{"formula": "monoclinic CBr4", "case": "at p = 2 GPa", "xc": "r²SCAN+D3(BJ)", "maximum first-shell bond length around carbon [angstrom]": 1.946, "volume change [%]": -14.07}